Computed values

| Compound | Method | Remark | Work of separation [J/m²] |
|---|---|---|---|
| iridium oxide (100) [P42/mnm]/magnesium aluminate (110) [Fd-3m] junction | r2SCAN+rVV10 | this method failed a lab check: work of separation | 2.49 |